DFT results

Calculations on a neutral Se interstitial in Mg2Pb2Se3Te in P1 (32-atom cell, from the pure elements) with r2SCAN+SOC (remark: doubtful: it includes the strain energy of another functional's geometry) yield a formation energy of 0.03 eV.
Calculations on a neutral Ag-on-Pd antisite defect (Ag_Pd) in LaPd₄Ag₂ in I4/mmm, no. 139 (vs. pure elements, 28 atoms/cell) with DFT-PBEsol yield a formation energy of 0.26 eV.
Calculations on a neutral interstitial B atom (Bᵢ) in Sr₂Mg₃GaSn₄ in P4̄m2, no. 115 (vs. pure elements, 30 atoms/cell) with PET-OMat-S (machine-learned potential) yield a formation energy of 2.28 eV.
With r2SCAN+SOC, we obtain for a neutral interstitial C atom (Cᵢ) in Nb₅Mo₄Al in P4/mmm, no. 123 (vs. pure elements, 40 atoms/cell) (remark: doubtful: it includes the strain energy of another functional's geometry) a formation energy of 0.50 eV.